marcasite-type OsP2, +0.8% [010] uniaxial strain | DFT (r2SCAN) | E_strain: 1.611 meV per atom | uniaxial stress (tension positive): 4.268 GPa
wurtzite AsGa, -0.75% [11-20] uniaxial strain | revPBE | E_strain: 0.385 meV per atom | uniaxial stress (tension positive): -0.693 GPa
monoclinic Al3AsGa3N5 [Cm], biaxially strained by +1% in the (010) plane | PET-OMat-S (machine-learned potential) | E_strain: 2.201 meV per atom | mean in-plane stress (negative in compression): 2.799 GPa
W2IrPt [Pmm2], +3% uniaxial strain along [010], other dimensions held | MACE-MPA-0 (machine-learned potential) | E_strain: 23.07 meV per atom | uniaxial stress (tension positive): 15.30 GPa
polarite (BiPd), +1.5% [100] uniaxial strain | SevenNet-0 (machine-learned potential) | E_strain: 0.428 meV per atom | uniaxial stress (tension positive): 0.404 GPa
monoclinic CHf2N3V2 [C2/m], biaxially strained by +3% in the (100) plane | MACE-MPA-0 (machine-learned potential) | E_strain: 23.06 meV per atom | mean in-plane stress (negative in compression): 11.35 GPa
monoclinic Ge2IrPt3Si2 [Pm], +3% (010) biaxial strain, out-of-plane dimension fixed | PET-MAD-S 1.6 (machine-learned potential) | E_strain: 30.24 meV per atom | mean in-plane stress (negative in compression): 9.790 GPa
W2MoGeSi5 [Cm], +0.75% biaxial strain in the (001) plane | DFT-PBE | E_strain: 2.280 meV per atom | mean in-plane stress (negative in compression): 3.576 GPa
SnGeN2 [Ima2], +0.5% biaxial strain in the (001) plane | SevenNet-l3i5 (machine-learned potential) | E_strain: 0.430 meV per atom | mean in-plane stress (negative in compression): 0.920 GPa
orthorhombic ordered Sn0.125Si0.375Ge0.5 [Amm2], biaxially strained by -1.2% in the (010) plane | GFN1-xTB (tight binding) | E_strain: 2.717 meV per atom | mean in-plane stress (negative in compression): -1.502 GPa
tetragonal ordered W0.75Mo0.25O3 [P4/mmm], biaxially strained by +1% in the (001) plane | DFT-PBEsol | E_strain: 4.956 meV per atom | mean in-plane stress (negative in compression): 6.370 GPa
half-Heusler LiPZn, +1% [001] uniaxial strain | DFT-PBEsol | E_strain: 0.381 meV per atom
L10 NiFe [P4/mmm], +2% biaxial strain in the (001) plane | EAM (force field) | E_strain: 3.481 meV per atom | mean in-plane stress (negative in compression): 2.429 GPa
B20 GeRu, biaxially strained by -3% in the (001) plane | PET-OMat-S (machine-learned potential) | E_strain: 17.46 meV per atom | mean in-plane stress (negative in compression): -6.784 GPa
rhombohedral Al2InN5Sc2 [R-3m], -3.6% (11-20) biaxial strain, out-of-plane dimension fixed | PET-MAD-S 1.6 (machine-learned potential) | E_strain: 50.61 meV per atom | mean in-plane stress (negative in compression): -23.77 GPa
tetragonal AgTe2Y [P-42_1m], -2% [110] uniaxial strain | MACE-MPA-0 (machine-learned potential) | E_strain: 2.363 meV per atom | uniaxial stress (tension positive): -1.282 GPa